tetragonal Ir$_{8}$Ag [I4/mmm]
functional: HSE06 hybrid DFT
remark: doubtful: it includes the strain energy of another functional's geometry
energy of formation: 0.39 eV per atom

cubic ScPtCuGa [F$\bar{4}$3m]
functional: PET-OMat-S (machine-learned potential)
energy of formation: -0.69 eV per atom

Mg2CdO3 [P2/m]
functional: WC
energy of formation: -2.23 eV per atom

triclinic InGaV$_{2}$O$_{8}$ [P$\bar{1}$]
functional: r2SCAN meta-GGA
energy of formation: -2.29 eV per atom

trigonal Sr$_{3}$Y$_{2}$MoO$_{9}$ [P$\bar{3}$m1]
functional: r2SCAN meta-GGA
energy of formation: -3.15 eV per atom

hexagonal MnNi$_{7}$ [P$\bar{6}$m2]
functional: GGA-PBEsol
energy of formation: -0.02 eV per atom

Ga4SnSb2Te [Cm]
functional: GGA-PBEsol
energy of formation: -0.09 eV per atom

La3AsOS2 [C2/m]
functional: MACE-MPA-0 (machine-learned potential)
energy of formation: -2.28 eV per atom